Computed values

Task: estimate the r²SCAN result for Al2SiO5 [Pnnm].
Answer: r2SCAN-BTE phonon thermal conductivity at 300 K, maximised over all directions 14.72 W/mK